First-principles data

We ran DFT (PBEsol) on a (11-20)-oriented surface of BaScIrO6 (barium scandium iridium oxide) (P312, #149) (10.6 Å thick film) and found that its surface energy is 0.7 J/m2.